We ran r2SCAN+rVV10 on monoclinic gallium scandium aluminum nitride (GaScAl2N4) (Cm) and found that its calculated band gap is 2.40 eV.

When monoclinic BiSb3Se4Te2 (Cm) is calculated with r2SCAN0, the calculated band gap is 1.13 eV.

We ran hybrid DFT (HSE06) on trigonal Cd6Zn2SSe7 (P3m1) ((0001) plane strained biaxially by +1.5%) and found that its calculated band gap is 1.63 eV.

We ran PBEsol+DMFT on Sr2Cr2OTe2F2 (I4/mmm) (at 12 GPa) and found that its calculated band gap is 0.00 eV.